{"formula": "cubic aluminium arsenide", "case": "lead incorporated on the aluminum sublattice", "xc": "DFT (r2SCAN)", "remark": "this charge state isn't settled", "dNN(Pb–As) at q = 0 [Å]": 2.72, "displacement of Pb from the lattice site in charge state 0 [Å]": 0.01}